rev-vdW-DF2 predicts that MoOCl3 on Mo(110) with 10.7 preadsorbed Si atoms per nm² (slab area 1.12 × 10⁻¹⁴ cm² per cell) (remark: the surface itself rearranges) has an intramolecular Mo–O bond length of the adsorbed species of 2.15 Å.
rev-vdW-DF2 predicts that MoOI2 adsorbed on tetragonal MoSi2(110) with mixed Mo/Si termination has an intramolecular Mo–O bond length of the adsorbed species of 2.05 Å.